Computed values

the reaction Ta(CH3CH(CH2)CH3)Cl4* + H* → TaCl4* + CH3CH(CH3)CH3* on Al-terminated Al3Ta(110) by rev-vdW-DF2 -> Ta-C distance in the transition state (breaking bond) 2.48 Å, C-H distance in the transition state (forming bond) 1.44 Å, magnitude of the transition state's imaginary frequency (rigid slab) 787 cm-1, net Bader charge on the adsorbate in the transition state -1.92 e, zero-point correction to the forward barrier 0.00 eV
Ta(CO)$_{4}$* dissociation to Ta(CO)$_{3}$* + CO* on TaSi$_{2}$(10$\bar{1}$2)-Si by rev-vdW-DF2 (remark: the barrier may be too low, as DFT didn't follow the whole path) -> Ta-C distance in the transition state (breaking bond) 3.47 Å, magnitude of the transition state's imaginary frequency (rigid slab) 33 cm-1, net Bader charge on the adsorbate in the transition state -0.28 e, zero-point correction to the forward barrier 0.00 eV